Crystal	Case	Theory	Remark	Ground-state partial charge on N from Bader analysis [e]
clean TiN(100) surface	N atom (bonded to 2 C and Sn; N-C 1.44 Å, N-Sn 2.02 Å) of intact adsorbed Sn(NMe2)4, adsorbed at an areal density of 0.86/nm²	r2SCAN on r2SCAN+rVV10 geometries	at best metastable, as a reacted form is lower	-1.34